HSE06 run on O vacancy (V_O) in an MIM stack of monoclinic HfO₂(010) with TiN(001) electrodes, 7.5 more O atoms/nm², 3-fold Hf-coordinated site in m-HfO₂, 6.7 Å from the electrode's outermost plane at interface 2, 9.4×10¹³ cm⁻² (remark: one site in one model; includes a wider rearrangement of the stack; a lone defect's would differ; not checked against measurements) finished: defect formation energy at the electrode Fermi level, referenced to O₂ molecules = 5.64 eV, scavenging reaction energy, this site's O to an inner N site of the electrode with the N pushed interface-ward or into the interface, negative if favorable = 5.07 eV, energy change on transferring O from this site to a pre-existing N vacancy in the gate metal (negative if favorable) = 0.90 eV, relocation energy of oxygen from this site to the nearest interface (negative if favorable) = 3.38 eV
HSE06 run on substitutional Nb on the Hf site in the Ti₃AlC(001)/m-HfO₂(001)/Ti₃AlC(001) metal–insulator–metal stack, 2.2 Å from the outermost electrode plane at interface 1, site bonded to 6 O, 7.5×10¹³ cm⁻² (remark: one site in one model; run without spin; a hybrid's energy for a metal is a doubtful reference; not checked against measurements) finished: formation energy at the electrode's Fermi level (against bcc Nb and hcp Hf) = 2.38 eV
LAK run on an O vacancy in a stack of monoclinic HfO2(010) between Mo(110) electrodes, 4.4 Å from the electrode's outer plane at interface 1, in the monoclinic HfO2, at a site bonded to 3 Hf, 9.4×10¹³ per cm² (remark: one site in one model; includes a wider rearrangement of the stack; not checked against measurements) finished: defect formation energy at the electrode Fermi level, referenced to O₂ molecules = 6.46 eV, reaction energy for O scavenging from this site by the electrode, interstitial incorporation in its interior (negative = exothermic) = 5.84 eV, relocation energy of oxygen from this site to the nearest interface (negative if favorable) = 1.82 eV
PBEsol run on interstitial O in a stack of monoclinic HfO2(010) between W(110) electrodes with 5.6 more O per nm², at a depth of 3.5 Å into the electrode from interface 1, 9.4×10¹³ cm⁻² (remark: one site in one model; includes a wider rearrangement of the stack; not checked against measurements) finished: defect formation energy at the electrode Fermi level, referenced to O₂ molecules = -0.09 eV
r2SCAN run on O vacancy in a sandwich of monoclinic HfO₂(001) between TaN(001) electrodes, at interface 2, 1.9 Å away from the last atomic plane of the electrode, bonded to 2×Hf and 1×Ta, 7.5×10¹³ cm⁻² (remark: one site in one model; includes another atom's leaving its site; not checked against measurements) finished: defect formation energy at the electrode Fermi level, referenced to O₂ molecules = 4.62 eV, reaction energy for O scavenging from this site by the electrode, interstitial incorporation in its interior (negative = exothermic) = 2.31 eV, energy change on transferring O from this site to a pre-existing N vacancy in the gate metal (negative if favorable) = 1.90 eV, relocation energy of oxygen from this site to the nearest interface (negative if favorable) = -1.36 eV
r2SCAN run on interstitial hydrogen in an a-ZrO₂ stack contacted on both sides by TiN(001) electrodes, with an O excess of 5.2 nm⁻², 8.1 Å off the electrode's outermost plane at interface 1, located in a-ZrO₂, 8.6×10¹³ per cm² (remark: one site in one model; includes a wider rearrangement of the stack; only one void was searched; not checked against measurements) finished: defect formation energy at the electrode Fermi level, referenced to H₂ molecules = 0.02 eV
HSE06 run on TiN(111)/orthorhombic Hf₀.₅Zr₀.₅O₂/TiN(111) heterostructure with one Zr atom replaced by Al, 2.8 Å from the outermost electrode plane at interface 1, site bonded to 6 O, 6.3×10¹³ cm⁻² (remark: one site in one model; run without spin; a hybrid's energy for a metal is a doubtful reference; not checked against measurements) finished: E_f(EF = electrode Fermi level) vs. fcc Al and hcp Zr = 0.80 eV
LAK run on Al on Pt's site in a stack of amorphous HfO2 between Pt(111) electrodes, interface 1, first electrode layer from the oxide, 1 oxygen and 9 platinum neighbours, N = 9.9×10¹³ cm⁻² (remark: one site in one model; run without spin; not checked against measurements) finished: formation energy at the electrode's Fermi level (against fcc Al and fcc Pt) = -2.86 eV